{"compound": "orthorhombic LaNiCu2Zn intermetallic", "space_group": "Imm2, no. 44", "method": "r²SCAN", "interband ε2 (0.5 eV)": 81, "interband ε2 (0.75 eV)": 69, "interband ε2 (1 eV)": 41, "interband ε2 (1.25 eV)": 24, "interband ε2 (1.5 eV)": 21, "interband ε2 (2 eV)": 17}
{"compound": "trigonal rubidium manganese osmium oxide RbMnOsO6", "space_group": "P312, no. 149", "method": "r²SCAN", "net moment [μB/atom]": 0.00}
{"compound": "monoclinic lithium strontium plutonium selenide LiSr2PuSe4", "space_group": "P2/m, no. 10", "method": "r2SCAN+rVV10 shifted to the HSE06 gap", "refractive index at 589 nm (at 37° from a)": 2.37, "refractive index at 589 nm (at 18° from c)": 2.54, "refractive index at 589 nm (along b)": 2.64}
{"compound": "hexagonal magnesium platinum gallium silicide Mg4Pt2GaSi", "space_group": "P-6m2, no. 187", "method": "r²SCAN", "mean Bader charge (Mg) [e]": 1.56, "mean Bader charge (Pt) [e]": -3.08, "mean Bader charge (Ga) [e]": 0.00, "mean Bader charge (Si) [e]": -0.08}
{"compound": "Pb2BiInS5", "space_group": "Cmc21", "method": "r2SCAN+rVV10", "field gradient Vzz (Bi) [×10²¹ V/m²]": 5.62, "field gradient's asymmetry (Bi)": 0.85, "quadrupole coupling size (Bi) [MHz]": 57.3, "highest NQR line (Bi) [MHz]": 8.96, "field gradient Vzz (In) [×10²¹ V/m²]": 8.70, "field gradient's asymmetry (In)": 0.88}
{"compound": "RbNaCu2F6", "space_group": "Pmmm", "method": "r2SCAN+U", "volume [Å³/atom]": 13.0}
{"compound": "monoclinic Ni3Bi4 intermetallic", "space_group": "C2/m, no. 12", "method": "r²SCAN", "resistivity times mean free path along worst axis [×10⁻¹⁶ Ω m²]": 19.6}
{"compound": "RbBiCoF6", "space_group": "P3", "method": "r2SCAN+U shifted to the HSE06 gap", "refractive index at 589 nm (across c)": 1.61, "refractive index at 589 nm (along c)": 1.55}
{"compound": "Sr3GdSb3", "space_group": "Cc", "method": "HSE06", "computed least direct gap [eV]": 1.26, "computed band gap with spin-orbit coupling [eV]": 0.88}
{"compound": "HfTaMo6", "space_group": "Amm2", "method": "r²SCAN", "nearest neighbours (Mo–Mo) [Å]": 2.74, "nearest neighbours (Ta–Mo) [Å]": 2.76, "nearest neighbours (Hf–Mo) [Å]": 2.77}
{"compound": "monoclinic cerium gadolinium phosphide CeGd4P5", "space_group": "C2/m, no. 12", "method": "r²SCAN", "energy of formation [eV/atom]": -1.79}
{"compound": "monoclinic tantalum nickel telluride Ta2NiTe7", "space_group": "C2/m, no. 12", "method": "r2SCAN+rVV10", "electrons per atom (filled shells, Ni 3d)": 8.8, "band centre from the Fermi level (filled shells, Ni 3d) [eV]": -2.49, "electrons per atom (filled shells, Ta 5d)": 4.1, "band centre from the Fermi level (filled shells, Ta 5d) [eV]": -3.02, "electrons per atom (filled shells, Te 5s)": 1.8, "band centre from the Fermi level (filled shells, Te 5s) [eV]": -11.66}